Simulation summary

| compound | space group | system | functional | remark | result |
|---|---|---|---|---|---|
| CoPd2Ni5 | Immm | - | BEEF-vdW | - | net magnetic moment 0.7 μB/atom |
| Co2Sb3 | R-3c | - | DFT-PBEsol | - | volume 19 Å³/atom |
| PdAgF4 | P21/c | - | WC | doubtful: it includes the strain energy of another functional's geometry | formation energy -1.2 eV/atom |
| InGeI3(110) surface | Cmcm | 12.4 Å thick layer | hybrid DFT (HSE06) | doubtful: the cells may differ in a second way, such as a distortion that only some of them made, so their differences needn't come from the stated change | theoretical band gap 2.4 eV |
| Mg3SnSTeSe2 | Cm | - | DFT (r2SCAN) | - | volume 23 Å³/atom |
| CoPt(001) surface | P4/nmm | 7.2 Å thick layer | hybrid DFT (HSE06) | doubtful | work function 5.3 eV |
| V3Mo4 | R-3 | neutral vanadium vacancy (Vac(V)), Mo-rich environment, 28 atoms per supercell | DFT (r2SCAN) | - | formation energy 3.5 eV |
| Hf2Zr2Co2In5 | P2/m | - | HSE12 | - | density of states within about 0.4 eV of the Fermi level 0.317 states/eV per atom |
| Gd3YSc4O12 | Pm | - | SCAN+rVV10 | doubtful: it includes the strain energy of another functional's geometry | energy of mixing from GdScO3 and YScO3 in the Pnma structure 0.351 meV/atom |
| SnGe5C2 | Cm | P-for-C substitution (P(C)) (next to 4 Ge), 1 of 8 replaced | DFT (r2SCAN) | - | density of states within about 0.4 eV of the Fermi level 0.116 states/eV per atom |
| PtCuAl(110) surface | F-43m | 4.1 Å thick layer | DFT (r2SCAN) | - | work function 4.6 eV |
| calcium hafnate(11-20) surface | R-3 | 8.3 Å thick layer | r²SCAN+D3(BJ)-ATM | - | electron affinity 2.0 eV |
| Na4Ag2SbBi | Amm2 | - | DFT-PBEsol | - | bulk modulus 26 GPa |
| NbMo3S2Se6 | P3m1 | neutral S vacancy (V(S)) (site 1 of 2), 36-atom host supercell, chemical potentials taken from the elemental phases | vdW-DF-cx | doubtful: it includes the strain energy of another functional's geometry | formation energy 4.1 eV |
| La2Ir3PtSn4 | P-4m2 | - | DFT (r2SCAN) | - | lattice constant a 4.515 Å; lattice constant c 10.86 Å |
| Be4SO3 | Imma | - | DFT (r2SCAN) | - | volume 9 Å³/atom |
| Ti2VO6 | Pnnm | (100) surface, 9.3 Å film | hybrid DFT (HSE06) | - | distance between the film's outermost nuclei 9.018 Å |
| Na3LaCl6(11-20) surface | R-3 | 10.5 Å thick layer | HISS | - | electron affinity 2.1 eV |
| YScGe2(110) surface | Pmc21 | 9.4 Å thick layer | optB86b-vdW | - | work function 3.3 eV |
| RbNbCl6(11-20) surface | R-3 | 4.7 Å thick layer | hybrid DFT (HSE06) | - | theoretical band gap 3.7 eV |
| AcCN2F(010) surface | P21/m | 12.3 Å thick layer | mBEEF | doubtful: it includes the strain energy of another functional's geometry | surface energy 0.6 J/m2 |
| La2CoRhO6 | R-3 | - | r²SCAN+rVV10 | doubtful: the run may have ended in a false, metastable or unconverged electronic or spin state | density of states within about 0.2 eV of the Fermi level 0.519 states/eV per atom; spin polarisation near the Fermi level -96.27 % |
| NaSO4 | P-1 | (001) surface, 5.8 Å film | SOGGA | - | ionization energy 6.9 eV |
| 1T-zirconium ditelluride | P-3m1 | vanadium-for-Zr substitution, 1 of 9 replaced | optB88-vdW | doubtful: it includes the strain energy of another functional's geometry | substitution energy 2.2 eV |